Computed values

* bare Cu(111), RuO4 adsorbed on a full inhibitor layer of methanesulfonic acid (bound by MeSO3H → CH3SO3* + ½ H2; 5.4 per nm²), less one molecule per cell,, 1.48 nm² cell: transition-state theory on optB88-vdW//r2SCAN+rVV10 (remark: not checked against measurements; the inhibitors move aside, over an unknown barrier; the reference layer relaxed to a lower form; with estimated vibrations) Arrhenius Ea for molecular desorption at 250 °C 1.43 eV, log10 k_des (k_des in s⁻¹) for desorption of the intact molecule at 150 °C -0.1, log10 k_des (k_des in s⁻¹) for desorption of the intact molecule at 250 °C 3.2, log10 k_des (k_des in s⁻¹) for desorption of the intact molecule at 350 °C 5.4
* bare TiN(100) slab, MoCl5 adsorbed, 1.16 nm² of surface per supercell: transition-state theory on rev-vdW-DF2//r2SCAN+rVV10 (remark: not checked against measurements) Arrhenius Ea for molecular desorption at 250 °C 5.58 eV, log10 k_des (k_des in s⁻¹) for desorption of the intact molecule at 150 °C -47.3, log10 k_des (k_des in s⁻¹) for desorption of the intact molecule at 250 °C -34.6, log10 k_des (k_des in s⁻¹) for desorption of the intact molecule at 350 °C -26.0, log10 k_des (k_des in s⁻¹) for desorption of the intact molecule at 450 °C -19.8